amorphous Si3N4 with 4.3 NH2 and 4.3 NH per nm², Mo(CO)6 adsorbed on a full inhibitor layer of octylphosphonic acid (bound by OctPO3H2 + NH2* → PC8H18O3* + NH3; 4.3 per nm²), less one molecule per cell,, 1.16 nm² cell, gas at 10 Pa | transition-state theory on rev-vdW-DF2//r2SCAN+rVV10 (remark: not checked against measurements; one patch of a glass that a learned potential made; the reference layer relaxed to a lower form; the slab has a lower form; with estimated vibrations) | base-10 logarithm of the equilibrium fractional coverage of the intact adsorbate at 250 °C, without reactions -9.2
bare TiN(100) surface, tricarbonyl(trimethylenemethane)ruthenium adsorbed on a full inhibitor layer of CF3C2H4SH (bound by CF3C2H4SH → C3H4SF3* + ½ H2; 5.6 per nm²), 10 Pa gas pressure, 1.78 nm² cell | transition-state theory on optB88-vdW//r2SCAN+rVV10 (remark: not checked against measurements; with estimated vibrations) | base-10 logarithm of the equilibrium fractional coverage of the intact adsorbate at 250 °C, without reactions -10.9
W (110), bare, trichloro(cyclopentadienyl)hafnium adsorbed on a full inhibitor layer of butanethiol (bound by BuSH → C4H9S* + ½ H2; 6.1 per nm²), 10 Pa gas pressure, 1.48 nm² cell | transition-state theory on rev-vdW-DF2//r2SCAN+rVV10 (remark: not checked against measurements; with estimated vibrations) | base-10 logarithm of the equilibrium fractional coverage of the intact adsorbate at 250 °C, without reactions -12.0
GaN(0001) surface terminated by OH on three quarters of the top Ga and by H₂O on the remaining quarter, RuO4 adsorbed, 10 Pa gas pressure, 1.05 nm² cell | transition-state theory on rev-vdW-DF2//r2SCAN+rVV10 (remark: not checked against measurements; the polar slab has an unscreened field; the slab has a lower form) | base-10 logarithm of the equilibrium fractional coverage of the intact adsorbate at 250 °C, without reactions -9.2
Cu(100), with half a layer of Cl in fourfold hollows (c(2×2)), HfCl4 adsorbed, 1.01 nm² cell, gas at 10 Pa | transition-state theory on optB88-vdW//r2SCAN+rVV10 (remark: not checked against measurements) | base-10 logarithm of the equilibrium fractional coverage of the intact adsorbate at 250 °C, without reactions -7.9
aminated m-HfO₂(001) slab carrying bridge-bonded NH₂ (3.8 nm⁻²) and bridge-bonded OH (3.8 nm⁻²), tricarbonyl(trimethylenemethane)ruthenium adsorbed, 10 Pa gas pressure, 1.06 nm² cell | transition-state theory on optB88-vdW//r2SCAN+rVV10 (remark: not checked against measurements; a lower, reacted state exists; the slab has a lower form) | base-10 logarithm of the equilibrium fractional coverage of the intact adsorbate at 250 °C, without reactions -7.5
amorphous MoO₃, OH coverage 4.1 nm⁻² (native MoOx model), HfCl4 adsorbed on a full inhibitor layer of ethanol (bound by EtOH + OH* → C2H5O* + H2O; 3.4 per nm²), 10 Pa gas pressure, 1.46 nm² cell | transition-state theory on ωB97M-V//r2SCAN+rVV10 (remark: not checked against measurements; its electronic state is in doubt; one patch of a glass that a learned potential made; with estimated vibrations) | base-10 logarithm of the equilibrium fractional coverage of the intact adsorbate at 250 °C, without reactions -0.1
Ru (0001), bare, bis(ethylcyclopentadienyl)ruthenium adsorbed on a full inhibitor layer of (tert-butyl)(dimethylamino)dimethylsilane (bound by SiMe2(tBu)(NMe2) → SiC8H20N* + ½ H2; 1.9 per nm²), less one molecule per cell,, 10 Pa gas pressure, 1.57 nm² cell | transition-state theory on optB88-vdW//r2SCAN+rVV10 (remark: not checked against measurements; the inhibitors move aside, over an unknown barrier; with estimated vibrations) | base-10 logarithm of the equilibrium fractional coverage of the intact adsorbate at 250 °C, without reactions 0.0
amorphous SiO₂ with 4.1 OH/nm², HfCl4 adsorbed on a full inhibitor layer of phenylphosphonic acid (bound by PhPO3H2 + OH* → PC6H6O3* + H2O; 3.4 per nm²), 10 Pa gas pressure, 1.45 nm² cell | transition-state theory on r2SCAN+rVV10 (remark: not checked against measurements; one patch of a glass that a learned potential made; the slab has a lower form; with estimated vibrations) | base-10 logarithm of the equilibrium fractional coverage of the intact adsorbate at 250 °C, without reactions 0.0
Mo (110), bare, MoCl5 adsorbed on a full inhibitor layer of (dimethylamino)dimethyl(octyl)silane (bound by SiMe2(nOct)(NMe2) → SiC12H28N* + ½ H2; 2.6 per nm²), 10 Pa gas pressure, 1.54 nm² cell | transition-state theory on rev-vdW-DF2//r2SCAN+rVV10 (remark: not checked against measurements; each molecule is taken to wait as the bound ion; the adsorbed precursor is ionized, so this holds only at about one per cell; with estimated vibrations) | base-10 logarithm of the equilibrium fractional coverage of the intact adsorbate at 400 °C, without reactions 0.0